{"compound": "oxygen vacancy near the a-Al₂O₃/a-SiO₂ interface", "system": "0.9 Å into the amorphous SiO2 from interface 1, total charge 0, reaction: Si-Si + H2O → Si-OH + H-Si", "method": "HSE06 + transition-state theory with a kT/h prefactor", "remark": "one path at one site in one model; an end point may not be fully relaxed; more than one step, with one saddle converged; not checked against measurements", "log10 of the zero-point-corrected forward rate per second (at 125 °C)": -10.4, "log10 of the zero-point-corrected forward rate per second (at 400 °C)": -0.7}
{"compound": "C on O's site with added H near the interface of amorphous Al2O3 on amorphous InGaZnO4", "system": "1.2 Å into the amorphous InGaZnO4 from interface 1", "method": "HSE", "remark": "one site in one model; includes a wider rearrangement of the stack; an unsure charge correction; its depth differs with its charge; the passivant doesn't stay bonded at the defect; not checked against measurements", "binding energy (positive if bound) relative to a free H atom (charge +6 before and after) [eV]": 1.47, "binding energy (positive if bound) relative to a free H atom (Fermi level at the VBM of amorphous InGaZnO4) [eV]": 4.99, "binding energy (positive if bound) relative to a free H atom (Fermi level at mid-gap of amorphous InGaZnO4) [eV]": 3.68}
{"compound": "the second transition state in the aqueous oxidation of the Si-P bond of SiH2(OH)-PH2 (a cluster model of phosphorus-doped silicon) by H2O2 with NH3", "system": "3 further explicit waters, etchant at 1 mol/L, its parts already together, multistep oxidation; at this point: P-O forms, Si-P breaks, O-O breaks and H transfer", "method": "ωB97M-V/SMD//B3LYP-D4", "Si-P Wiberg bond order (bond to the leaving group)": 0.64, "intrinsic atomic orbital charge on the central Si [e]": 1.12, "intrinsic atomic orbital charge on the leaving P [e]": -0.29}
{"compound": "c-indium sesquioxide", "system": "defect pair of Zr at the In position and an In monovacancy, charge -1, spin 1/2, on the In site with 6 O at a mean 2.18 Å and the In site with 6 O at a mean 2.19 Å, about C1 symmetry, nucleus: In with 6 O at 2.12 to 2.22 Å, 2.16 Å from the atom with the most spin", "method": "HSE", "remark": "this charge is never the stable one", "quadrupole coupling eQVzz/h of ¹¹⁵In [MHz]": -104, "field-gradient asymmetry η": 0.64, "net spin on the atom (in its Voronoi cell) [electrons]": -0.006, "net s spin on the atom (in its PAW sphere) [electrons]": -0.005, "net p spin on the atom (in its PAW sphere) [electrons]": -0.007, "net d spin on the atom (in its PAW sphere) [electrons]": 0.001}
{"compound": "alpha-Al2O3", "space_group": "R-3c", "system": "C on Al's site next to Zn on Al's site, in its lowest form at each charge", "method": "HSE", "remark": "not checked against measurements", "transition level above valence band (0/-1) [eV]": 5.18, "pressure coefficient of the transition level's height above the valence band (0/-1) [meV/GPa]": -8, "pressure coefficient of the transition level's depth below the conduction band (0/-1) [meV/GPa]": 59}
{"compound": "elemental silver", "space_group": "Fm3̄m", "system": "N at an interstitial site, p(N₂) = 1 bar, compound formation neglected", "method": "RPBE on rescaled r2SCAN geometries", "remark": "the same calculation in r2SCAN missed its lab check on heats of solution", "log10 of the solubility in N atoms per host atom (100 °C)": -51.5, "log10 of the solubility in N atoms per host atom (400 °C)": -30.4, "log10 of the solubility in N atoms per host atom (800 °C)": -20.5}
{"compound": "reaction NiCp(NO)* → Ni(Cp)* + NO* on Ni/Si-terminated NiSi(111) precovered with 2.6 H per nm²", "system": "1.16 nm² of surface per periodic cell", "method": "harmonic transition-state theory on rev-vdW-DF2", "remark": "this method missed its lab check on clean surfaces' barriers; the layer rearranges into a higher form than its reference, and a lower one may exist; may be too fast, as any rise to the separated fragments isn't counted", "log10 of the forward rate constant in s⁻¹ (200 °C)": 10.7, "log10 of the forward rate constant in s⁻¹ (300 °C)": 11.1, "log10 of the forward rate constant in s⁻¹ (400 °C)": 11.4, "log10 of the reaction probability per collision from the gas (300 °C, if the layer doesn't block it)": 0.0}
{"compound": "gas-phase silylation reaction Mo(N(CH₃)₂)4 + SiH₂Cl₂ → Mo(N(CH₃)₂)3(SiHCl₂) + HN(CH₃)₂", "method": "PBE0-D3(BJ)//ωB97X-D3(BJ)", "remark": "not checked against measurements; part of the path wasn't followed, so the barrier may be higher", "transition-state enthalpy at 298 K (relative to the separated reactants, singlet path, step 2 of 2) [kJ/mol]": 82.1}
{"compound": "the reaction MoCp(CO)2(NO)* → MoCp(CO)(NO)* + CO* on Mo(321) precovered with 10.8 NH per nm²", "system": "1.67 nm² cell", "method": "optB88-vdW//rev-vdW-DF2", "remark": "the same calculation in rev-vdW-DF2 missed its lab check on clean surfaces' barriers; the saddle has no imaginary mode on a rigid slab; an earlier saddle may be higher", "energy of the transition state relative to the gas-phase reactant [eV]": -1.57}
{"compound": "S absorbed interstitially just beneath the CoAl(110) surface with Al/Co termination", "system": "1.5 S/nm², most stable site at a depth of 2.15–4.3 Å", "method": "r2SCAN+rVV10 on rescaled rev-vdW-DF2 geometries", "remark": "the same calculation in rev-vdW-DF2 missed its lab check on pure metals; the slab may have a lower magnetic state; magnetic, but relaxed without spin; metastable, as a structure with a displaced host atom lies lower", "absorption energy (S taken from gaseous H2S minus H2, negative if exothermic) [eV]": 5.14, "energy relative to S on the surface [eV]": 7.28}
{"compound": "wurtzite indium(III) nitride", "system": "N vacancy, in the q = +1 charge state", "method": "GGA-PBEsol", "remark": "a lower structure may have been missed; this charge state may not be the stable one", "distance from the vacant site to In (the 3 nearest In) [Å]": 2.14, "distance from the vacant site to In (the 4th nearest In) [Å]": 2.16}
{"compound": "Se-doped 3C-SiC (F-43m) with 3.12% of the C sites substituted (1.5×10²¹ cm⁻³)", "system": "neutral dopants arranged periodically, fixed undoped r2SCAN cell, without spin-orbit interaction", "method": "LAK on r2SCAN geometries", "remark": "not checked against measurements", "number of free electrons per dopant": 2}